Formula & Symmetry & Theory & Remark & Pugh ratio (K/G) & Longitudinal sound velocity [km/s] & Transverse wave speed c$_T$ [km/s] & Debye sound velocity v$_D$ [km/s] & Debye temperature [K] & Minimum lattice thermal conductivity [W/(m·K)] \\
\hline
Sr$_6$BiO$_8$ & #225 & r²SCAN & metallic, and in good metals electrons carry most of the heat & 1.68 & 5.37 & 3.09 & 3.44 & 391 & 0.94 \\
Ba3Au2Ge4 & C2/m & r²SCAN & metallic, and in good metals electrons carry most of the heat & 1.76 & 3.59 & 2.04 & 2.27 & 221 & 0.46 \\
BaPt4In6 & P-6m2 & r²SCAN & metallic, and in good metals electrons carry most of the heat & 2.66 & 3.76 & 1.88 & 2.11 & 226 & 0.54 \\
YOsB$_2$ & #62 & r²SCAN & metallic, and in good metals electrons carry most of the heat & 1.57 & 6.29 & 3.69 & 4.09 & 525 & 1.4 \\
W$_3$Al$_4$Ge$_2$ & #5 & r²SCAN & metallic, and in good metals electrons carry most of the heat & 1.69 & 5.75 & 3.31 & 3.67 & 444 & 1.1 \\
LaMgCu$_2$Si$_2$ & #164 & r²SCAN & metallic, and in good metals electrons carry most of the heat & 1.51 & 5.75 & 3.41 & 3.78 & 431 & 1.0 \\
RhPd$_9$Pt$_2$ & #123 & r²SCAN & metallic, and in good metals electrons carry most of the heat & 3.04 & 4.61 & 2.21 & 2.48 & 300 & 0.83 \\
C$_{10}$H$_6$CoN$_6$NaO$_8$ & #2 & r²SCAN+rVV10 & - & 2.12 & 4.42 & 2.38 & 2.66 & 363 & 1.1 \\
La$_6$InSb & #123 & r²SCAN & metallic, and in good metals electrons carry most of the heat & 1.84 & 3.24 & 1.82 & 2.03 & 190 & 0.38 \\
GdNiSn & #62 & r²SCAN & metallic, and in good metals electrons carry most of the heat & 2.13 & 4.09 & 2.20 & 2.46 & 267 & 0.63 \\
La6AuIn2 & P-62m & r²SCAN & metallic, and in good metals electrons carry most of the heat & 2.25 & 2.85 & 1.51 & 1.68 & 157 & 0.32 \\
CaCuP & #187 & r²SCAN & metallic, and in good metals electrons carry most of the heat & 1.56 & 6.10 & 3.59 & 3.98 & 448 & 1.1 \\
SrV$_2$O(PO$_4$)$_2$ & #62 & r²SCAN+U & - & 2.22 & 6.56 & 3.48 & 3.89 & 498 & 1.4 \\
BaCaInN & #63 & r²SCAN+rVV10 & metallic, and in good metals electrons carry most of the heat & 1.73 & 3.76 & 2.15 & 2.39 & 238 & 0.50 \\
Ba$_3$CaTe$_4$ & #13 & r²SCAN+rVV10 & - & 1.73 & 3.50 & 2.00 & 2.22 & 193 & 0.35 \\
BaMnP$_2$O$_7$ & #2 & r²SCAN+U & - & 2.18 & 4.82 & 2.57 & 2.87 & 361 & 0.99 \\